Crystal  Space group  Method  Single-crystal elastic constant C11 [GPa]  Single-crystal elastic constant C12 [GPa]  Single-crystal elastic constant C13 [GPa]  Single-crystal elastic constant C33 [GPa]  Single-crystal elastic constant C44 [GPa]
Bi1 Fe1 V1  P63/mmc  PET-OMat-S (machine-learned potential)  42.96  155.8  33.55  153.0  10.46